Calculated properties

With HSE06, we obtain for niobium tin carbide MAX phase [P6_3/mmc, hexagonal] (crystal structure from r2SCAN) a v_F (Fermi-surface average) of 8.10 ×10⁵ m/s.
With r²SCAN, we obtain for AuCu3-type ScIn3 [Pm-3m] (r2SCAN structure) a v_F (Fermi-surface average) of 8.79 ×10⁵ m/s.
Calculations on L12 Ni3Sn [Pm-3m] (r2SCAN structure) with r2SCAN+SOC yield a v_F (Fermi-surface average) of 1.80 ×10⁵ m/s.
Calculations on Zr2Si (dizirconium silicide) [I4/mcm, tetragonal] (crystal structure from r2SCAN) with HSE06 yield a v_F (Fermi-surface average) of 5.69 ×10⁵ m/s.
Calculations on LuB2C [Pbam, orthorhombic] (r²SCAN geometry, c < a < b setting) with r2SCAN+SOC yield a v_F (Fermi-surface average) of 6.38 ×10⁵ m/s.
Calculations on I (iodine) [Immm, orthorhombic] (r2SCAN-optimized geometry with lattice parameters a < b < c) with LAK (remark: without dispersion, so weakly bound layers or chains may lie too far apart; the lattice has imaginary phonons at 295 K in one or more functionals) yield a v_F (Fermi-surface average) of 13.8 ×10⁵ m/s.
With r²SCAN, we obtain for CaGaGe [P63/mmc] (r2SCAN structure) a v_F (Fermi-surface average) of 4.70 ×10⁵ m/s.
With r²SCAN, we obtain for tungsten nickel phosphide (WNiP) [P-62m, hexagonal] (crystal structure from r2SCAN) a v_F (Fermi-surface average) of 2.68 ×10⁵ m/s.